Q: What does HISS give for tetragonal InMg2AgO4 (I-42m)?
A: The theoretical VBM–CBM gap is 2.84 eV.

Q: What does GGA-PBEsol give for cubic Sn7C (P-43m) ([001]–[110] shear strain: +1.5%)?
A: The theoretical VBM–CBM gap is 0.00 eV.